Computed values

CoCp(CO)2 adsorbed on Ir(111), with a quarter layer of O in fcc hollows (2×2), not dissociated, surface concentration 0.98E14 cm-2 / rev-vdW-DF2 (remark: not checked against measurements; partly dissociated, with a bond stretched by over 18%; at best metastable, as a reacted form is lower in r2SCAN+rVV10; a bond of the surface opens) / adsorption energy, defined as E(adsorbate/surface) − E(surface) − E(free adsorbate) -2.03 eV
SiH3(NMe2) adsorbed on fluorinated monoclinic HfO2(-111), with 18.3 F per nm², not dissociated, surface concentration 0.76E14 cm-2 / HSE06-D3//r2SCAN+rVV10 (remark: not checked against measurements; the surface is metastable, as it has a lower form; a bond of the surface opens) / adsorption energy, defined as E(adsorbate/surface) − E(surface) − E(free adsorbate) -0.92 eV
H2O/hydroxylated bixbyite Y2O3(111), bridging OH density 3.1 nm⁻², not dissociated, surface concentration 0.52E14 cm-2 / ωB97M-V//r2SCAN+rVV10 (remark: not checked against measurements; at best metastable, as a reacted form is lower in r2SCAN+rVV10; a bond of the surface opens) / adsorption energy, defined as E(adsorbate/surface) − E(surface) − E(free adsorbate) -1.00 eV
H2 adsorbate on the NiAl(110) slab with mixed Al–Ni termination and a pre-existing adlayer of 7.5 Al(CH3) units per nm², simulation cell of 0.94 nm² in the surface plane / r2SCAN+rVV10//rev-vdW-DF2 (remark: the same calculation in rev-vdW-DF2 missed its lab check on clean surfaces) / energy of adsorption (negative = exothermic) -0.05 eV / E_ads − E_ads(clean surface), positive if weaker -0.01 eV
SiCl4 adsorbed on Si-terminated PtSi(011) (axes b < a < c) / RPBE//rev-vdW-DF2 (remark: the same calculation in rev-vdW-DF2 missed its lab check) / energy of adsorption (negative = exothermic) 0.24 eV / ΔE_form with HCl, SiH4 and H2 gases as the energy reference -2.51 eV
SiF4 adsorbed on α-cristobalite SiO2(101) with 4.9 single silanols per nm², coverage 0.61 per nm², intact / RPBE-D3//r2SCAN+rVV10 (remark: the same calculation in r2SCAN+rVV10 missed its lab check) / adsorption energy, defined as E(adsorbate/surface) − E(surface) − E(free adsorbate) -0.22 eV
PH3 adsorbate on a bare α-Al2O3(0001) slab, not dissociated, surface concentration 0.73E14 cm-2 / RPA@PBEsol//r2SCAN+rVV10 (remark: not checked against measurements) / adsorption energy, defined as E(adsorbate/surface) − E(surface) − E(free adsorbate) -0.82 eV
WCl6 adsorbed on bare monoclinic ZrO2(-111), coverage 0.75 per nm², intact / r2SCAN+rVV10 (remark: not checked against measurements; at best metastable, as a reacted form is lower in r2SCAN+rVV10; a bond of the surface opens) / adsorption energy, defined as E(adsorbate/surface) − E(surface) − E(free adsorbate) -1.76 eV
CH3CH2CH3 adsorbed on the TiSi2 (131) facet terminated by silicon and titanium (C54 structure, a axis shortest, c axis longest) / r2SCAN+rVV10//rev-vdW-DF2 (remark: the same calculation in rev-vdW-DF2 missed its lab check) / energy of adsorption (negative = exothermic) -0.74 eV / formation energy referenced to gas-phase CH4 and H2 0.76 eV
HBr on anatase TiO2(101) after fluorination to 5.2 terminal and 5.2 bridging F per nm², not dissociated, surface concentration 0.86E14 cm-2 / rev-vdW-DF2//r2SCAN+rVV10 (remark: not checked against measurements) / adsorption energy, defined as E(adsorbate/surface) − E(surface) − E(free adsorbate) -0.16 eV
HfCl4 adsorbate on Si(111) with a complete Si–F termination layer, not dissociated, surface concentration 0.87E14 cm-2 / r2SCAN+rVV10 (remark: not checked against measurements; an idealized termination; at best metastable, as a reacted form is lower in r2SCAN+rVV10) / adsorption energy, defined as E(adsorbate/surface) − E(surface) − E(free adsorbate) -0.36 eV
HfCl4 on the rutile GeO2 (110) surface, bare, not dissociated, surface concentration 0.93E14 cm-2 / rev-vdW-DF2//r2SCAN+rVV10 (remark: not checked against measurements; depends on the slab's thickness) / adsorption energy, defined as E(adsorbate/surface) − E(surface) − E(free adsorbate) -1.83 eV
TiCl4 on hydroxylated β-phase Ga2O3(010), 5.8 terminal and 5.8 bridging OH per nm², not dissociated, surface concentration 0.73E14 cm-2 / ωB97M-V//r2SCAN+rVV10 (remark: not checked against measurements) / adsorption energy, defined as E(adsorbate/surface) − E(surface) − E(free adsorbate) -1.87 eV
HCl on β-Si3N4(0001) (6.0 F/nm², 6.0 NH/nm²), not dissociated, surface concentration 0.67E14 cm-2 / rev-vdW-DF2//r2SCAN+rVV10 (remark: not checked against measurements) / adsorption energy, defined as E(adsorbate/surface) − E(surface) − E(free adsorbate) -0.22 eV
c-C5H6 adsorbate on the (211) facet of Rh / RPBE//rev-vdW-DF2 (remark: the same calculation in rev-vdW-DF2 missed its lab check) / energy of adsorption (negative = exothermic) -1.53 eV / formation energy referenced to gas-phase CH4 and H2 4.97 eV
MoOBr(ads) on Mo(321) / RPBE//rev-vdW-DF2 (remark: the same calculation in rev-vdW-DF2 missed its lab check; some starts fell apart, so it may be short-lived) / energy of adsorption (negative = exothermic) -5.55 eV / formation energy w.r.t. Mo(s) + HBr(g) + H2O(g) + H2(g) -2.88 eV